DFT results

- Mn3Pd2F10 [No. 113]: r2SCAN+U formation energy -2.34 eV atom⁻¹
- ZrSnCl6 [No. 148]: G₀W₀@r2SCAN, before the exciton theoretical G0W0 band gap without excitonic effects 4.10 eV
- Cu2MnF6 [No. 164]: GGA-PBE net magnetic moment μ 0.33 μB per atom
- ZnZrTa2O8 [No. 3]: HSE theoretical energy gap 5.29 eV